Compound  Symmetry  Theory  Electron band mass [m₀]
Cs3LaPu2Te6  #12  r2SCAN+rVV10  28.00
Bi2MnF12  #1  r2SCAN+U  3.40
LaMnFeO5  #55  r2SCAN+U  3.20
SrLaAgTe3  #63  r2SCAN+rVV10  0.77
K2LiInF6  Fm-3m  r²SCAN  0.71
NaEu(CO3)2  #26  r²SCAN  9.30
Rb2PuSi3O9  P63/m  r²SCAN  16.00
C7H6N2O5  #9  r2SCAN+rVV10  12.00
SrTa2S6  #12  r2SCAN+rVV10  1.00
DyBi2O4Br  P4/mmm  r²SCAN  0.27
RbCaIrH6  #216  r²SCAN  0.70
RbScCl4  #60  r2SCAN+rVV10  30.00
Zn2MnWN4  #121  r²SCAN  0.74
Pu2Cl5  C2/c  r2SCAN+rVV10  39.00
TlCO3  #148  r²SCAN  0.82
Cu2S  R-3m  r²SCAN  0.28
Ra2SrV2O8  R3m  r²SCAN  3.00
ilmenite-type MnGeO3  #148  r2SCAN+U  0.33
BiTiSbO6  #163  r²SCAN  0.73
C4H12Cu3N20  #2  r2SCAN+rVV10  9.80
KBa2LaS4  #10  r2SCAN+rVV10  0.53
Na3Sc2MoO6  C2/m  r2SCAN+U  1.70
K2NaUCl6  P21/c  r2SCAN+U  48.00
Sr2Cu2HfSe5  C2/m  r²SCAN  0.45